According to r2SCAN, N segregated to the Ir(111)/Ru(0001) coherent interface (one solute atom per 0.77 nm², matched at 1:1 surface cells, rotated by 0°, Ru strained by 0.5% and 0.5%) (remark: not checked against measurements; an idealized interface, with no sites tried inside the Ru; the conductor would break within itself first) has a ΔEFS of an interstitial solute, bulk Ir site to Ir fracture surface (negative if bound) of -3.06 eV.
According to r2SCAN, H at the coincidence interface of Ir(111) with bcc Ta(110) (one solute atom per 0.77 nm², matched at 6:5 surface cells, rotated by 19.5°, Ta strained by 0.8% and -1.3%) (remark: not checked against measurements; an idealized interface, with no sites tried inside the Ta; the conductor would break within itself first) has a free-surface segregation energy from an interstitial site in bulk Ir (negative if bound) (solute on the Ta fracture surface) of -2.17 eV.
At the r2SCAN level, C segregated to the coincidence interface between Ir(111) and N-terminated wurtzite AlN(000-1) (one solute atom per 0.77 nm², matched at 4:3 surface cells, rotated by 30°, AlN strained by 1% and 1%) (remark: not checked against measurements; an idealized interface, with no sites tried inside the AlN) shows a ΔEFS of an interstitial solute, bulk Ir site to Ir fracture surface (negative if bound) of -3.56 eV.
According to r2SCAN, N at the Σ5 (001) twist GB in fcc Ir (one solute atom per 0.74 nm²) (remark: not checked against measurements) has a free-surface segregation energy, ΔE_seg^FS, relative to interstitial solute in bulk Ir, for the lowest-energy site on either fracture surface (negative = segregation favored) of -3.03 eV.